{"compound": "MnCo7", "space_group": "P-6m2, no. 187", "method": "MS-PBEl", "DOS within ~0.2 eV of EF [states/eV per atom]": 1.007, "spin polarization near the Fermi level [%]": -55.63, "maximum atom-resolved spin moment [μ_B]": 2.930}